Simulation summary

[r2SCAN meta-GGA] Na3FeSiCO7 [#11] (remark: not the ground state): E_f = -2.14 eV per atom
[DFT (PBEsol)] Ru6GaGe [P-6m2]: E_f = 0.09 eV per atom